[r²SCAN+SOC] GaGeP (P3m1): average volume per atom = 21.1 A^3/atom